{"formula": "α-cristobalite SiO2(101) with 4.9 single silanols per nm²", "case": "band of the rock of CH3 bonded to N (mixed with the antisymmetric N-C stretch of CH3 bonded to N; the 3rd highest in wavenumber of 3 such; 6 modes per cell) at the reacting site after the step B-O-H* + Hf(NMe2)4 → B-O-Hf(NMe2)3* + HNMe2 (earlier: BCl3 binds at O-H and loses Cl as HCl, then H2O replaces the grafted group's Cl with OH, releasing HCl (twice)), 1.6 nm² cell", "xc": "rev-vdW-DF2", "remark": "not checked against measurements; the product may have lower forms", "absolute IR intensity A per cell (E-field perpendicular to the surface) [km/mol]": 3.1}